Computed values

- Fe in Fm-3m, (111) surface, 17.7 Å film: DFT-PBEsol (remark: doubtful) theoretical energy gap 0.00 eV; vs observed: bulk Fe (Im-3m): band gap = 0 eV (a metal, no gap)
- Al2Ni (11-20) surface in P-3m1, No. 164, 5.6 Å thick: DFT-PBEsol E_surf 1.61 J/m2